First-principles data

## rhombohedral Be2Cd2HgTe5 in R3m, (11-20)-oriented surface, 8.6 Å slab
DFT (r2SCAN) results
remark: doubtful: it includes the strain energy of another functional's geometry
γ_surf: 0.1 J m⁻²

## rhombohedral RbLaCl4 in R-3m, (11-20)-oriented surface, 7.6 Å slab
PBE+D3(BJ) results
γ_surf: 0.3 J m⁻²

## orthorhombic WMo2 in Fmmm, (0 0 1)-oriented surface, 6.7 Å slab
DFT-PBE results
γ_surf: 2.9 J m⁻²

## orthorhombic Al2GaP2As in Imm2, (0 1 0)-oriented surface, 17.6 Å slab
DFT-PBE results
remark: doubtful: it includes the strain energy of another functional's geometry
γ_surf: 0.9 J m⁻²

## trigonal GaAl2PAs2 in P3m1, (11-20)-oriented surface, 7.9 Å slab
PET-OMat-S (machine-learned potential) results
γ_surf: 0.7 J m⁻²

## Pt2Mo-type VNi2 in Immm, (0 0 1)-oriented surface, 3.7 Å slab
DFT (r2SCAN) results
remark: doubtful: it includes the strain energy of another functional's geometry
γ_surf: 3.0 J m⁻²

## orthorhombic Ba2AlSb in Amm2, (0 1 0)-oriented surface, 10.5 Å slab
PET-OMat-S (machine-learned potential) results
γ_surf: 0.5 J m⁻²

## PaPt3 in P63/mmc, (0001) surface, 10.1 Å film
DFT-PBEsol results
γ_surf: 1.5 J m⁻²

## hexagonal TaGe2 in P6_222, (0001)-oriented surface, 6.8 Å slab
MACE-MPA-0 (machine-learned potential) results
γ_surf: 1.5 J m⁻²

## hexagonal RuIr in P-6m2, (11-20)-oriented surface, 5.5 Å slab
MACE-MPA-0 (machine-learned potential) results
γ_surf: 3.2 J m⁻²

## wolframite-type ScTaO4 in P2/c, (001) surface, 10.3 Å film
DFT-PBE results
γ_surf: 1.2 J m⁻²

## tetragonal PdSi in P4/nmm, (1 0 1)-oriented surface, 11.3 Å slab
DFT-PBE results
γ_surf: 1.3 J m⁻²

## hexagonal GaVC2 in P6_3mc, (10-10)-oriented surface, 14.3 Å slab
optB88-vdW results
remark: doubtful: it includes the strain energy of another functional's geometry
γ_surf: 1.9 J m⁻²

## monoclinic Ni3Sn4 in C2/m, (1 1 0)-oriented surface, 7.8 Å slab
DFT (LDA) results
remark: doubtful: it includes the strain energy of another functional's geometry
γ_surf: 1.4 J m⁻²

## tetragonal TaRu2Al in P4/mmm, (1 1 0)-oriented surface, 8.7 Å slab
PET-OMAD-S (machine-learned potential) results
γ_surf: 2.6 J m⁻²

## orthorhombic IrWO5 in Amm2, (0 1 0)-oriented surface, 3.9 Å slab
DFT-PBE results
remark: doubtful: it includes the strain energy of another functional's geometry
γ_surf: 0.5 J m⁻²

## wurtzite CdS in P6_3mc, (10-10)-oriented surface, 10.9 Å slab
SevenNet-l3i5+D3(BJ) (machine-learned potential) results
γ_surf: 0.5 J m⁻²

## monoclinic Sc2S3 in C2/m, (0 1 0)-oriented surface, 21.9 Å slab
PET-OMat-S (machine-learned potential) results
γ_surf: 0.5 J m⁻²

## PtNiGe2 in Pmc21, (010) surface, 6.1 Å film
r²SCAN+rVV10 results
remark: doubtful: it includes the strain energy of another functional's geometry
γ_surf: 2.0 J m⁻²

## tetragonal ScV4N5 in P4/mmm, (1 0 1)-oriented surface, 5.6 Å slab
DFT-PBEsol results
remark: doubtful: it includes the strain energy of another functional's geometry
γ_surf: 1.6 J m⁻²

## cristobalite-type GeO2 in P4_12_12, (0 0 1)-oriented surface, 5.4 Å slab
PBE+D3(BJ) results
remark: doubtful: it includes the strain energy of another functional's geometry
γ_surf: 1.5 J m⁻²

## zinc-blende GaSb in F-43m, (110) surface, 4.3 Å film
PET-MAD-S 1.6 (machine-learned potential) results
γ_surf: 0.5 J m⁻²

## monoclinic Li3GaAl2O6 in C2/m, (1 0 0)-oriented surface, 13.0 Å slab
DFT-PBEsol results
γ_surf: 2.1 J m⁻²

## In3P2As in I-4m2, (100) surface, 4.3 Å film
SevenNet-l3i5 (machine-learned potential) results
γ_surf: 0.4 J m⁻²

## orthorhombic ordered Sn0.5Si0.5O2 in C222_1, (1 1 0)-oriented surface, 15.8 Å slab
DFT-PBEsol results
remark: doubtful: it includes the strain energy of another functional's geometry
γ_surf: 0.5 J m⁻²

## Ga2Al3PAs4 in I-4m2, (100) surface, 8.0 Å film
PET-MAD-S 1.6 (machine-learned potential) results
γ_surf: 0.8 J m⁻²

## orthorhombic ordered Mg0.5Zn0.5O in Pmn2_1, (1 0 0)-oriented surface, 9.8 Å slab
SCAN results
remark: doubtful: it includes the strain energy of another functional's geometry
γ_surf: 1.4 J m⁻²

## rhombohedral In3GaAlP5 in R3m, (11-20)-oriented surface, 4.0 Å slab
SevenNet-0 (machine-learned potential) results
γ_surf: 0.5 J m⁻²

## Ti4VCN4 in Immm, (001) surface, 7.4 Å film
PET-MAD-S 1.6 (machine-learned potential) results
γ_surf: 3.1 J m⁻²

## monoclinic Hf3NbN4 in C2/m, (1 0 0)-oriented surface, 15.5 Å slab
DFT (r2SCAN) results
remark: doubtful: it includes the strain energy of another functional's geometry
γ_surf: 2.8 J m⁻²

## monoclinic HfO2 in P21/c, (001) surface, 7.8 Å film
MACE-MPA-0 (machine-learned potential) results
γ_surf: 1.1 J m⁻²

## TiNiSi2 in Pmn21, (100) surface, 5.7 Å film
DFT (LDA) results
γ_surf: 1.8 J m⁻²